Computed values

According to DFT (LDA), Nb2SC MAX phase in P63/mmc has a density of electronic states g(E) within roughly 0.2 eV on either side of the Fermi level of 0.415 states/eV per atom.